Task: estimate the DFT-HSE06 result for NaBiTeS (P4/nmm).
Answer: computed minimum direct band gap 1.09 eV and computed band gap with SOC 0.39 eV

Q: What does DFT-r2SCAN give for Al$_3$CoO$_6$ (Cm)?
A: The formation energy is -2.76 eV/atom.

Q: What does DFT-r2SCAN give for LiMgAs (F-43m)?
A: The formation energy is -0.89 eV/atom.

Q: What does a search for surface states (r²SCAN+rVV10) give for CaPbS$_2$ (Cmmm) (remark: may differ on a face or cut of like energy)?
A: The computed extent of unoccupied surface states into the band gap is 0.04 eV, the computed extension of filled surface states into the gap from the valence band edge is 0.00 eV and the computed combined extension of occupied and unoccupied surface states into the gap is 0.04 eV.

Q: What does r²SCAN+rVV10 give for ordered CaTe$_{0.5}$Se$_{0.5}$ (R$\bar{3}$m)?
A: The incompressibility is 47 GPa.

Q: What does DFT-HSE06 give for CdGeK$_2$Se$_4$ (I$\bar{4}$2m)?
A: The computed bandgap energy is 2.66 eV.

Task: estimate the DFT-r2SCAN result for MoPt$_5$Si(111) surface (P4/mmm).
Answer: surface formation energy 1.80 J/m²

Q: What does optB88-vdW give for GeSi$_2$Te$_6$Zr (R3)?
A: The net magnetic moment μ is 0.00 μB per atom.

Task: estimate the DFT-r2SCAN result for Ca$_8$PoS$_7$ (R$\bar{3}$m).
Answer: formation energy -2.33 eV/atom

Task: estimate the DFT-r2SCAN result for BFe$_4$(101) surface (P$\bar{4}$2$_1$c).
Answer: workfunction 3.98 eV

Task: estimate the DFT-r2SCAN result for Hf$_9$N$_{12}$Sc (P2/m).
Answer: G 145 GPa and Young's modulus 359 GPa

Task: estimate the DFT-r2SCAN result for zircon-type O$_4$ScV.
Answer: formation energy -3.15 eV/atom

Task: estimate the r²SCAN+rVV10 result for Mo$_{17}$S$_{36}$Tc (Amm2).
Answer: net magnetic moment μ 0.00 μB per atom

Q: What does DFT-r2SCAN give for B$_{10}$In$_8$O$_{30}$RuZr (P1)?
A: The net magnetic moment μ is 0.00 μB per atom.

Q: What does the study of doping limits (r²SCAN, against HSE06's band edges) give for Cd$_{11}$F$_2$O$_{18}$Si$_4$ (P4mm)?
A: The n-type Fermi-level limit below E$_C$ is -0.49 eV.

Q: What does learned potential, on a structure that it relaxed and DFT didn't give for AuHgIrPtZr$_2$(100) surface (Amm2)?
A: The CO adsorption energy from a machine learning potential (structure relaxed with that potential, not DFT) is -1.70 eV.

Task: estimate the DFT-r2SCAN result for YPtNbO6 (Pna21).
Answer: G 82 GPa and Young's modulus 214 GPa

Task: estimate the DFT-r2SCAN result for NiPt$_2$Si$_3$ (Pnma).
Answer: net magnetic moment μ 0.00 μB per atom

Task: estimate the DFT-r2SCAN result for CdSi$_{11}$Y$_{16}$ (P$\bar{4}$).
Answer: incompressibility 71 GPa

Q: What does DFT-r2SCAN give for Ag$_2$RbTe$_2$ (I4/mmm)?
A: The formation energy is -0.49 eV/atom.

Q: What does r²SCAN+rVV10 give for Sc2CuSi (I41md)?
A: The density is 4.15 g/cc, the cohesive energy (E$_{coh}$) is 4.92 eV/atom and the DOS at E$_F$ is 0.558 per eV per atom.

Task: estimate the DFT-r2SCAN result for Hf$_3$NOs$_2$Re (Fd$\bar{3}$m).
Answer: incompressibility 264 GPa

Task: estimate the GW (G₀W₀@r²SCAN) result for O$_8$W$_3$Zn$_3$ (R3m) (start: r²SCAN).
Answer: computed bandgap energy 1.95 eV

Task: estimate the DFT-r2SCAN result for Fe$_3$Si$_2$V$_3$ (R$\bar{3}$m).
Answer: net magnetic moment μ 0.00 μB per atom